Calculated properties

Formula  Space group  Theory  Remark  Result
RuAl  Pm-3m  DFT (r2SCAN)  not checked against measurements  area-normalised bulk conductance in the ballistic limit ([011] direction, 300 K) 1.36 ×10¹⁵ S/m²
cobalt monosilicide  P2₁3  DFT (r2SCAN)  not checked against measurements  area-normalised bulk conductance in the ballistic limit ([11̄0] direction, 300 K) 0.0659 ×10¹⁵ S/m²
rhodium silicide  P2₁3  DFT (r2SCAN)  not checked against measurements  area-normalised bulk conductance in the ballistic limit ([111] direction, 300 K) 0.100 ×10¹⁵ S/m²
iridium monosilicide  Pnma  DFT (r2SCAN)  not checked against measurements  area-normalised bulk conductance in the ballistic limit ([100] direction, 300 K) 0.188 ×10¹⁵ S/m²
NiAl  Pm-3m  DFT (r2SCAN)  not checked against measurements  area-normalised bulk conductance in the ballistic limit ([101̄] direction, 300 K) 1.03 ×10¹⁵ S/m²
nickel disilicide  Fm3̄m  RPBE on rescaled r²SCAN geometries  not checked against measurements  area-normalised bulk conductance in the ballistic limit ([12̄1] direction, 300 K) 0.620 ×10¹⁵ S/m²
titanium mononitride  Fm3̄m  DFT (r2SCAN)  not checked against measurements  area-normalised bulk conductance in the ballistic limit ([11̄0] direction, 300 K) 1.26 ×10¹⁵ S/m²
niobium metal  Im3̄m  RPBE on rescaled r²SCAN geometries  not checked against measurements  area-normalised bulk conductance in the ballistic limit ([001] direction, 300 K) 1.89 ×10¹⁵ S/m²
niobium phosphide  I4₁md  RPBE on rescaled r²SCAN geometries  not checked against measurements  area-normalised bulk conductance in the ballistic limit ([111̄] direction, 300 K) 0.0369 ×10¹⁵ S/m²
niobium arsenide  I4₁md  DFT (r2SCAN)  not checked against measurements  area-normalised bulk conductance in the ballistic limit ([11̄0] direction, 300 K) 0.0562 ×10¹⁵ S/m²
PtAl  P2₁3  PBEsol on rescaled r²SCAN geometries  not checked against measurements  area-normalised bulk conductance in the ballistic limit ([11̄0] direction, 300 K) 0.203 ×10¹⁵ S/m²
elemental silver  Fm3̄m  PBEsol + non-self-consistent spin-orbit coupling on rescaled r²SCAN geometries  not checked against measurements  area-normalised bulk conductance in the ballistic limit ([11̄0] direction, 300 K) 0.925 ×10¹⁵ S/m²